Calculated properties

formula & system & theory & remark & result \\
\hline
an O vacancy near the interface of amorphous Al2O3 on bixbyite In2O3(001) & 4.7 Å into the bixbyite In2O3 from interface 1, at a site bonded to 4 In & TASK & one site in one model; the same calculation in HSE06 missed its lab check & defect effective U parameter centered on charge state +1 0.12 eV \\
amorphous mixed oxide of indium, gallium and zinc in the atomic proportions 2:1:3 & O atom (bonded to 1 In, 1 Ga and 2 Zn; 3.70 Å from the defect) at interstitial H (charge -1; as H on metal; nearest metals Zn at 1.7 Å, In at 2.0 Å, Zn at 3.0 Å, In at 3.0 Å and Zn at 3.5 Å) & r2SCAN & such values missed their lab check; a learned potential made the glass; usually not the lowest form at this charge & ¹⁷O quadrupole coupling constant (C_Q) -2.61 MHz; quadrupole asymmetry parameter η 0.42 \\